formula	space group	system	method	result
Nb3P4Ta	C2, No. 5	-1.5% biaxial strain in the (010) plane	PBEsol	longest center-to-vertex distance in the Nb coordination polyhedron 2.509 Å; εzz (z normal to the (010) plane) 1.517 %
Hf2Nb3	Fmmm, No. 69	+1.5% biaxial strain in the (100) plane	PBE	longest center-to-vertex distance in the Nb coordination polyhedron 3.527 Å; εzz (z normal to the (100) plane) -2.030 %